r²SCAN run on CuInPd6 (No. 123), Pt-for-Pd substitution (PtPd) (next to 2 Cu, 2 In and 8 Pd), 1 in 24 finished: mean density of states in a window of roughly ±0.4 eV centred on EF = 0.827 states/eV per atom
r²SCAN run on (110) Co2Cu5 surface (No. 139), 8.8 Å film finished: surface energy per unit area = 1.9 J m-2